DFT results

The band of the bend of SiH bonded to three Si (2 modes per cell) at the reacting site after the step NH3(g) → NH2* + H* (at the two atoms of one dimer (bare Si and bare Si)) on bare Si(001) slab with the (2×1) reconstruction (cell area 2.4 nm²) was studied in PBEsol (remark: the product may have lower forms), where its intensity-weighted average harmonic wavenumber equals 584 cm⁻¹.